DFT results

When an oxygen divacancy in wurtzite ZnO in P6_3mc, no. 186 (charge +1, spin 1/2, about C1 symmetry, nucleus: Zn with 3 O at 1.94 to 1.95 Å, with the most spin) is calculated with PBEsol on HSE06 geometries (remark: this charge is never the stable one; the isotropic part lacks core polarization), the a_iso(⁶⁷Zn) is 92.2 MHz and the axial component (A∥ − A_iso)/2 of the ⁶⁷Zn hyperfine tensor is 5.56 MHz.